First-principles data

| Formula | Space group | Case | Functional | Remark | Result |
|---|---|---|---|---|---|
| Rb3NbSe2Te2 | Fmm2 | - | GGA-PBEsol | - | electron effective mass 0.93 electron masses |
| orthorhombic Pb₂BaTe₂Se | Immm | - | AK13 | doubtful | electron effective mass 0.22 electron masses |
| SrSnO3 | Imma | -2% biaxial strain in the (100) plane | rigid-ion Morse (force field) | - | energy relative to the unstrained cell 10.72 meV/atom; mean in-plane stress, positive in tension -6.623 GPa |
| tetragonal PuNTe | P4/nmm | - | PBEsol+SOC | - | magnetic moment 1.02 μB per atom |